{"formula": "K2NiF4-type ZrBa2O4", "xc": "r²SCAN+D3(BJ)", "lowest zone-centre optic mode frequency (negative when imaginary) [cm^-1]": 85.16, "mean high-frequency relative permittivity": 4.161, "static refractive index n(0) averaged over directions": 2.040, "birefringence (n_e − n_o)": 0.034}